DFT results

| crystal | case | functional | remark | F–Ti bond length to the surface [angstrom] | height along the surface normal, measured from the adsorbate-free slab's topmost heavy atom [angstrom] |
|---|---|---|---|---|---|
| (001)-oriented anatase TiO2 after surface hydroxylation (4.7 × 10¹⁴ terminal OH groups/cm²) | F atom (bonded to Ti of the surface; one of 2 alike) of reacted F2 (split into 2 × F (on Ti)), coverage 0.78 per nm² | r²SCAN+rVV10 | the real surface's full reconstruction is left out; other products may be lower | 1.77 | 0.4 |